Computed values

CdSe (No. 186), Be substituting for Cd at the I2 intrinsic stacking fault on (0001), charge state 0 | HSE06 on r²SCAN geometries (VASP) (remark: not checked against measurements) | ΔE_seg (site adjacent to the fault plane, nearest position, negative = segregation favored) -0.008 eV | minimum segregation energy among sites near the fault, negative if attractive -0.014 eV
a-Si₃N₄ with 4.3 NH₂/nm² and 4.3 NH/nm², trimethylaluminium adsorbed, cell footprint 1.16 nm² | transition-state theory on r²SCAN+rVV10 (remark: not checked against measurements; one patch of a glass that a learned potential made; the slab has a lower form) | E_a(molecular desorption, 250 °C) in the Arrhenius rate law 1.53 eV | log₁₀ of the Arrhenius prefactor for desorption of the intact molecule, in s⁻¹, at 250 °C 18.9 | log10[k_des,mol (s⁻¹)] at 150 °C 0.6 | log10[k_des,mol (s⁻¹)] at 250 °C 4.1 | log10[k_des,mol (s⁻¹)] at 350 °C 6.5 | log10[k_des,mol (s⁻¹)] at 450 °C 8.2
gaseous HfCl4(PMe3), name: tetrachloro(trimethylphosphine)hafnium | ωB97M-V//ωB97X-D3(BJ) | RMS radius of the orbital vacated by vertical ionization 2.4 Å
amorphous InGaO_x (In/Ga = 2/1), O atom (bonded to 4 In at 2.16 to 2.27 Å), melt-quench model no. 1, without defects | HSE06 on r²SCAN geometries (remark: such values missed their lab check; a learned potential made the glass) | C_Q(¹⁷O) 3.20 MHz
pristine tungsten (110) substrate, C atom (in C2H6Si; bonded to 3 H and Si, and to W of the surface) of the adsorbed product of the step SiMe3* → SiMe2* + Me* (earlier: SiMe3(NMe2) dissociates at its bond to NMe2), surface coverage 0.88 nm⁻² | RPBE ΔSCF on r²SCAN+rVV10 geometries (remark: its lab check passed, but had no case like this; the product may have lower forms) | C 1s XPS peak position on a Fermi-referenced binding-energy scale calibrated with one measured line 283.99 eV
gas-phase GeCl₄ + Al(CH₃)₃ ligand-exchange product complex before dissociation into GeCl₃CH₃ and Al(CH₃)₂Cl, spin multiplicity 1 | ωB97X-D3(BJ) | Al–Cl distance (bond formed in the reaction) 2.15 Å | bond order (Mayer) of the Al–Cl bond formed on going from reactants to products 1.01
Cu (Fm-3m), La on Cu's site at the extrinsic stacking fault on (111) | PBEsol on r²SCAN geometries (remark: not checked against measurements) | ΔE_seg (site adjacent to the fault plane, nearest position, negative = segregation favored) -0.140 eV
gaseous PFBr⁻, anion of: bromofluorophosphorus | ωB97M-V//ωB97X-D3(BJ) | 2S+1 (ground state) 1
bare Mo(110), surface Mo atom (bonded to H and 10 Mo, and to 2 C of the adsorbate; 0.1 Å above the adsorbate-free surface's top heavy atom) beside reacted GaEt3 (split into C4H10Ga (on Mo) and C2H5 (on Mo)), coverage 0.89 per nm² | PBEsol ΔSCF on r²SCAN+rVV10 geometries (remark: its lab check passed, but had no case like this; other products may be lower) | Mo 3d5/2 XPS peak position on a Fermi-referenced binding-energy scale calibrated with one measured line 227.86 eV | ΔBE(Mo 3d5/2) vs. the substrate peak -0.04 eV
the gas-phase dissociation N2H → N2 + H, parent molecule: diazenyl radical | B2GP-PLYP-D3(BJ)//ωB97X-D3(BJ) (remark: not checked against measurements; the neutral has a lower form) | BDE at 0 K -0.41 eV
amorphous InGaZnO4 (cooled at 270 K/ps), O atom (bonded to 1 In, 1 Ga and 1 Zn; 3.10 Å from the defect) at interstitial H (charge -1; as H on metal; nearest metals In at 1.8 Å, Zn at 2.0 Å, Zn at 2.5 Å, Ga at 3.2 Å and Zn at 3.2 Å) | r2SCAN (remark: not checked against measurements; a learned potential made the glass; usually not the lowest form at this charge; includes a lasting rearrangement of the glass; without the cell's charged background, about 0.2 eV higher per unit of positive charge; with the core hole its sign may differ) | O 1s binding energy shift in the initial-state approximation, relative to the O mean in the pristine film -0.15 eV | defect-induced initial-state shift in the O 1s binding energy of the same atom -0.11 eV
the gas-phase reaction HfI4 + SiH(NH2)3 → HfHI3 + SiI(NH2)3, second reactant: a molecular model of a hydride on nitride; surface modeled: silicon nitride | r²SCAN-D4//ωB97X-D3(BJ) (remark: not checked against measurements; the saddle lies below the separated products; another of the model's groups binds in the highest saddle, which may lie too low) | enthalpy of activation at 298 K (singlet pathway, from separated reactants) 14.0 kJ/mol